crystal & symmetry & case & theory & theoretical E_gap [eV] \\
\hline
LaCrO₄F & Pnma, no. 62 & start: HSE06 & GW (G₀W₀@HSE06) & 5.33 \\
LaMoBO6 & P21 & - & HSE06 & 5.05 \\
Ba₂Fe₆Cu₃As₇ & Imm2, no. 44 & - & r2SCAN & 0.00 \\
CdS₂O₇ & P2₁/c, no. 14 & start: r²SCAN & GW (G₀W₀@r²SCAN) & 7.97 \\
Pb2CdF6 & I4/mmm & - & PBE0 & 5.44 \\
Y₂Te₃ & C2/m, no. 12 & - & HSE06 & 0.26 \\
orthorhombic BaSiO₃ & - & - & HSE06 & 6.38 \\
Rb₂LiGaF₆ & Fm3̄m, no. 225 & - & HSE06 & 8.85 \\